DFT results

formula & space group & functional & result & experimental value \\
\hline
Al$_2$TeSe$_2$ & I4$_1$md, No. 109 & Boltzmann equation in r²SCAN+rVV10 & relative coherence contribution to the lattice thermal conductivity at 300 K (BTE, r2SCAN) 1.98 %; lattice thermal conductivity anisotropy ratio κ$_{max}$/κ$_{min}$ at 300 K (BTE, r2SCAN) 1.08; lattice thermal conductivity along the least conductive direction at 300 K (BTE, r2SCAN) 3.68 W/(m K); mean ratio of phonon line width to phonon frequency at 300 K (DFT-BTE, r2SCAN) 1.09 %; BTE-calculated mean phonon thermal conductivity κ$_{ph}$ at 300 K using the r²SCAN functional 3.78 W/(m K) & - \\
Sc2O3 & R-3c & Boltzmann equation in r²SCAN & relative coherence contribution to the lattice thermal conductivity at 300 K (BTE, r2SCAN) 3.11 %; lattice thermal conductivity anisotropy ratio κ$_{max}$/κ$_{min}$ at 300 K (BTE, r2SCAN) 1.00; lattice thermal conductivity along the least conductive direction at 300 K (BTE, r2SCAN) 15.52 W/(m K); mean ratio of phonon line width to phonon frequency at 300 K (DFT-BTE, r2SCAN) 1.39 %; isotropic average of the lattice thermal conductivity at 300 K at the r2SCAN level 15.52 W/(m K) & Sc2O3 (bixbyite, Ia-3): thermal conductivity = 16.5 W/(m K) (303 K, undoped) \\